DFT results

LDA run on FeNb₂S₆ (Cm, no. 8), ε_[010] = +0.8%, uniaxial (remark: doubtful) finished: hole mass (harmonic mean over directions) = 1.953 m_e